formula & space group & system & theory & surface energy [J/m^2] \\
\hline
ScAuSi & P-6m2, hexagonal & (10-13) facet & r2SCAN & 1.5 \\
Nb3SeS3 & P21/m & (101) surface & r²SCAN+rVV10 & 1.1 \\